Calculated properties

amorphous In-Ga-Zn oxide (In:Ga:Zn = 4:2:3), In atom (bonded to 5 O and 1 H; to 5 O without the defect; 1.98 Å from the defect) at an O vacancy holding one H (charge -1; as H on metal; the missing O was bonded to 2 In and 1 Zn; nearest metals In at 1.7 Å, In at 2.1 Å, Zn at 2.1 Å, In at 3.4 Å and In at 3.5 Å); r2SCAN meta-GGA (remark: such values missed their lab check, which had only other elements; a learned potential made the glass; metals trap two of the electrons, and in HSE06 such forms are almost never as stable as charge +1); ¹¹⁵In quadrupole coupling C_Q (eQV_zz/h) -141 MHz; asymmetry parameter of the nuclear quadrupole interaction 0.75
a-InGaZnO4 (cooling rate 270 K/ps), In atom (bonded to 5 O at 2.04 to 2.24 Å) (the lower in coupling of 2 such), melt-quench model no. 3, without defects; HSE06 on r2SCAN geometries (remark: such values missed their lab check, which had only other elements; a learned potential made the glass); ¹¹⁵In quadrupole coupling C_Q (eQV_zz/h) -247 MHz
a-In–Ga–Zn–O with cation ratio In:Ga:Zn = 2:1:2, In atom (bonded to 5 O; 3.84 Å from the defect) at an O vacancy holding two H (charge +2; as one H on metal and a hydroxyl; the missing O was bonded to 2 In and 2 Zn; nearest metals In at 2.2 Å, In at 2.6 Å, Zn at 2.7 Å, Zn at 3.0 Å and In at 3.8 Å); HSE06 on r2SCAN geometries (remark: such values missed their lab check, which had only other elements; a learned potential made the glass; the structure isn't a minimum in HSE06); ¹¹⁵In quadrupole coupling C_Q (eQV_zz/h) 124 MHz
a-In2O3, In atom (bonded to 5 O; 3.03 Å from the defect) at interstitial H (charge +1; as a hydroxyl; nearest metals In at 2.5 Å, In at 2.6 Å, In at 2.7 Å, In at 2.8 Å and In at 3.0 Å); LAK on r2SCAN geometries (remark: such values missed their lab check, which had only other elements; a learned potential made the glass); ¹¹⁵In quadrupole coupling C_Q (eQV_zz/h) -230 MHz
amorphous In-Ga-O with In:Ga = 3:1, In atom (bonded to 5 O; 2.68 Å from the defect) at interstitial H (charge +1; as a hydroxyl; nearest metals In at 2.5 Å, In at 2.7 Å, In at 2.7 Å, Ga at 2.8 Å and Ga at 2.9 Å); r2SCAN meta-GGA (remark: such values missed their lab check, which had only other elements; a learned potential made the glass; includes a lasting rearrangement of the glass); ¹¹⁵In quadrupole coupling C_Q (eQV_zz/h) 245 MHz; asymmetry parameter of the nuclear quadrupole interaction 0.47
amorphous In-Zn-O with In:Zn = 1:3, In atom (bonded to 5 O; 3.90 Å from the defect) at an O vacancy (charge +2; the missing O was bonded to 2 In and 2 Zn; nearest metals In at 2.2 Å, Zn at 2.5 Å, Zn at 2.5 Å, In at 2.7 Å and In at 3.2 Å); LAK on r2SCAN geometries (remark: such values missed their lab check, which had only other elements; a learned potential made the glass); ¹¹⁵In quadrupole coupling C_Q (eQV_zz/h) -83 MHz
a-In–Ga–Zn–O with cation ratio In:Ga:Zn = 4:1:1, In atom (with a share of the trapped electrons; neighbours O at 2.10, 2.15, 2.18 and 2.33 Å; nearest metal In at 3.04 Å; 5.82 Å from the defect) at interstitial H (charge -1; as a hydroxyl; nearest metals Ga at 2.4 Å, In at 2.6 Å, In at 2.7 Å, In at 2.8 Å and In at 3.2 Å); r2SCAN meta-GGA (remark: such values missed their lab check, which had only other elements; a learned potential made the glass; metals trap two of the electrons, and in HSE06 such forms are almost never as stable as charge +1; includes a lasting rearrangement of the glass); ¹¹⁵In quadrupole coupling C_Q (eQV_zz/h) 277 MHz; asymmetry parameter of the nuclear quadrupole interaction 0.26
a-In–Ga–Zn–O with cation ratio In:Ga:Zn = 2:3:1, In atom (bonded to 5 O; to 6 O without the defect; 2.33 Å from the defect) at an O vacancy (charge 0; the missing O was bonded to 2 In and 1 Ga; nearest metals In at 2.2 Å, In at 2.3 Å, Ga at 2.9 Å, In at 3.0 Å and Zn at 3.4 Å); r2SCAN meta-GGA (remark: such values missed their lab check, which had only other elements; a learned potential made the glass; it may ionize in a larger cell; the sign means little, as η is near 1); ¹¹⁵In quadrupole coupling C_Q (eQV_zz/h) 365 MHz; asymmetry parameter of the nuclear quadrupole interaction 0.95
a-In–Ga–Zn–O with cation ratio In:Ga:Zn = 2:1:1, In atom (bonded to 4 O; 3.52 Å from the defect) at an O vacancy (charge 0; the missing O was bonded to 3 In and 1 Zn; nearest metals Zn at 1.7 Å, In at 2.1 Å, In at 2.1 Å, In at 2.6 Å and In at 3.5 Å); HSE06 on r2SCAN geometries (remark: such values missed their lab check, which had only other elements; a learned potential made the glass); ¹¹⁵In quadrupole coupling C_Q (eQV_zz/h) 279 MHz
a-In–Ga–Zn–O with cation ratio In:Ga:Zn = 10:1:1, In atom (bonded to 6 O; 3.15 Å from the defect) at an O vacancy holding two H (charge 0; as two H on metals; the missing O was bonded to 2 In, 1 Ga and 1 Zn; nearest metals Ga at 2.2 Å, Zn at 2.2 Å, In at 2.2 Å, In at 2.3 Å and In at 3.6 Å); HSE06 on r2SCAN geometries (remark: such values missed their lab check, which had only other elements; a learned potential made the glass); ¹¹⁵In quadrupole coupling C_Q (eQV_zz/h) -144 MHz
a-In–Ga–Zn–O with cation ratio In:Ga:Zn = 2:2:1, In atom (bonded to 4 O at 2.01 to 2.10 Å), melt-quench model no. 2, without defects; r2SCAN with semicore states (remark: such values missed their lab check, which had only other elements; a learned potential made the glass); ¹¹⁵In quadrupole coupling C_Q (eQV_zz/h) 262 MHz
amorphous In-Zn-O with In:Zn = 5:1, In atom (bonded to 6 O; 3.88 Å from the defect) at interstitial H (charge -1; as H on metal; nearest metals In at 1.9 Å, In at 2.0 Å, In at 2.2 Å, In at 3.2 Å and Zn at 3.3 Å); HSE06 on r2SCAN geometries (remark: such values missed their lab check, which had only other elements; a learned potential made the glass; usually not the lowest form at this charge); ¹¹⁵In quadrupole coupling C_Q (eQV_zz/h) 156 MHz